Computed values

cubic OsAl in Pm-3m, Hf-for-Os substitution (Hf<sub>Os</sub>); PBEsol on r2SCAN geometries (remark: not checked against measurements); solution energy of Hf relative to bulk Hf and bulk Os: 0.07 eV
tetragonal Nb<sub>4</sub>N<sub>3</sub> in I4/mmm, Ta-for-Nb substitution (Ta<sub>Nb</sub>), the lowest of the inequivalent sites, rich limits set by the pure elements or spontaneous vacancies, ignoring other compounds; optB86b-vdW on r2SCAN geometries (remark: not checked against measurements); heat of solution of bulk tantalum at the Nb-rich limit: 0.06 eV; heat of solution of bulk tantalum at the N-rich limit: -1.95 eV
Pd2Si in P-62m, Cd on Si's site, the lowest of the inequivalent sites, rich limits set by the pure elements or spontaneous vacancies, ignoring other compounds; RPBE on r2SCAN geometries (remark: not checked against measurements); heat of solution of bulk cadmium at the Pd-rich limit: -0.96 eV; heat of solution of bulk cadmium at the Si-rich limit: 1.03 eV
cubic ScAl in Pm-3m, Co-for-Sc substitution (Co<sub>Sc</sub>); r2SCAN (remark: not checked against measurements; may not be converged with the cell's size); solution energy of Co relative to bulk Co and bulk Sc: 0.98 eV
trigonal Ni<sub>2</sub>Al<sub>3</sub> in P-3m1, Ti-for-Al substitution (Ti<sub>Al</sub>), the lowest of the inequivalent sites; optB86b-vdW on r2SCAN geometries (remark: not checked against measurements); solution energy of Ti relative to bulk Ti and bulk Al: 0.69 eV
hexagonal Hf in P6<sub>3</sub>/mmc, substitutional Fe atom (Fe<sub>Hf</sub>); RPBE on r2SCAN geometries (remark: not checked against measurements); dissolution energy of Fe, referenced to bulk Fe: 0.94 eV
cubic Mo<sub>3</sub>Al in Pm-3n, Ag-for-Mo substitution (Ag<sub>Mo</sub>); RPBE on r2SCAN geometries (remark: not checked against measurements); solution energy of Ag relative to bulk Ag and bulk Mo: 2.39 eV
an extra Ga atom in amorphous Ga2O3, charge +1, Fermi level at mid-gap, mean over cells' lowest sites; HSE06 on r2SCAN geometries (remark: not checked against measurements; a learned potential made the glass; charge or spin leaves the guest in some cells; an electronic state is unsure); E<sub>sol</sub> (ref. free Ga atom): -3.84 eV
a-TiSi<sub>2</sub>O<sub>6</sub>, one Ar atom, at one cell's lowest site, centred 3.23 Å from the nearest atom of the undisturbed glass, closest contact Ar to O 3.25 Å; r2SCAN+rVV10 (remark: not checked against measurements; a learned potential made the glass); solution energy E<sub>sol</sub> (gas-phase reference, negative = bound): -0.28 eV; ZPE correction to E<sub>sol</sub>: 0.01 eV
TaN in P-6m2, interstitial Pt; optB86b-vdW on r2SCAN geometries (remark: not checked against measurements; it pushes an atom of N off its site); dissolution energy of Pt, referenced to bulk Pt: 11.83 eV
cubic Ni<sub>3</sub>Si in Pm-3m, Ar trapped at a vacancy of Si, Ar next to 12 Ni, including the vacancy's formation, Ar taken from Ar gas, removed Si referred to the pure element; r2SCAN+rVV10 on rescaled r2SCAN geometries (remark: not checked against measurements); E<sub>sol</sub> (no ZPE): 8.93 eV; solution energy including r2SCAN zero-point energy: 8.96 eV
amorphous MgSiO3, one triplet O2 molecule, at one cell's lowest site, centred 2.6 Å from the nearest atom of the undisturbed glass, closest contact O to Mg 2.31 Å; r2SCAN+rVV10 (remark: not checked against measurements; a learned potential made the glass; bonds of the glass change; the search can miss sites where the gas takes an electron or reacts); solution energy E<sub>sol</sub> (gas-phase reference, negative = bound): -0.01 eV; ZPE correction to E<sub>sol</sub>: 0.05 eV
tetragonal Ti<sub>2</sub>N in P4<sub>2</sub>/mnm, Rh-for-N substitution (Rh<sub>N</sub>); r2SCAN (remark: not checked against measurements); Rh impurity formation energy, referenced to bulk Rh and N<sub>2</sub>: 6.83 eV
cubic NiSi<sub>2</sub> in Fm-3m, Li-for-Si substitution (Li<sub>Si</sub>), rich limits set by the pure elements or spontaneous vacancies, ignoring other compounds; PBEsol on r2SCAN geometries (remark: not checked against measurements; may not be converged with the cell's size); heat of solution of bulk lithium at the Ni-rich limit: -1.44 eV; heat of solution of bulk lithium at the Si-rich limit: -0.76 eV
a-GeSe<sub>2</sub>, one Kr atom, at one cell's lowest site, centred 3.34 Å from the nearest atom of the undisturbed glass, closest contact Kr to Se 3.67 Å; rev-vdW-DF2 on r2SCAN+rVV10 geometries (remark: not checked against measurements; a learned potential made the glass); solution energy E<sub>sol</sub> (gas-phase reference, negative = bound): -0.19 eV
a-GeS<sub>2</sub>, one HCl molecule, at one cell's lowest site, centred 3.38 Å from the nearest atom of the undisturbed glass, closest contact H to S 2.23 Å; PBE0-D3(BJ) on r2SCAN+rVV10 geometries (remark: not checked against measurements; a learned potential made the glass; for the intact gas, which may also react with the glass); solution energy E<sub>sol</sub> (gas-phase reference, negative = bound): -0.45 eV
ZrN in Fm-3m, Bi on Zr's site, rich limits set by the pure elements or spontaneous vacancies, ignoring other compounds; optB86b-vdW on r2SCAN geometries (remark: not checked against measurements); heat of solution of bulk bismuth at the Zr-rich limit: 6.96 eV; heat of solution of bulk bismuth at the N-rich limit: 4.14 eV
interstitial Pd in amorphous HfO<sub>2</sub>, charge -1, Fermi level at mid-gap, mean over cells' lowest sites; r2SCAN+rVV10 on r2SCAN geometries (remark: not checked against measurements; a learned potential made the glass; an electronic state is unsure; the glass settled further in some cells); E<sub>sol</sub> (ref. bulk Pd): 2.92 eV; E<sub>sol</sub> (ref. free Pd atom): -1.52 eV
hexagonal Zr in P6<sub>3</sub>/mmc, substitutional Mn atom (Mn<sub>Zr</sub>); RPBE on r2SCAN geometries (remark: not checked against measurements); dissolution energy of Mn, referenced to bulk Mn: 0.46 eV
tetragonal RuO<sub>2</sub> in P4<sub>2</sub>/mnm, interstitial C (C<sub>i</sub>), most stable site, C next to 4 O, C taken from diamond; r2SCAN (remark: not checked against measurements; run without spin, though r2SCAN would give the crystal moments); E<sub>sol</sub> (no ZPE): 2.56 eV
hexagonal NbB<sub>2</sub> in P6/mmm, Pt-for-B substitution (Pt<sub>B</sub>); optB86b-vdW on r2SCAN geometries (remark: not checked against measurements); solution energy of Pt relative to bulk Pt and bulk B: 2.22 eV
cubic CoSi<sub>2</sub> in Fm-3m, Zn-for-Si substitution (Zn<sub>Si</sub>); optB86b-vdW on r2SCAN geometries (remark: not checked against measurements); solution energy of Zn relative to bulk Zn and bulk Si: 1.20 eV
Ti3SiC2 in P63/mmc, interstitial Rh; RPBE on r2SCAN geometries (remark: not checked against measurements); dissolution energy of Rh, referenced to bulk Rh: 0.10 eV
hexagonal WC in P-6m2, Ar trapped at a vacancy of C, Ar next to 6 W and 8 C, including the vacancy's formation, Ar taken from Ar gas, removed C referred to the pure element; r2SCAN+rVV10 on rescaled r2SCAN geometries (remark: not checked against measurements); E<sub>sol</sub> (no ZPE): 11.06 eV; solution energy including r2SCAN zero-point energy: 11.13 eV